{"compound": "W2Nb2S3Se5", "space_group": "P3m1", "method": "PBE+D3(BJ)", "lattice parameter a [Å]": 3.296, "unit cell dimension c [Å]": 24.90}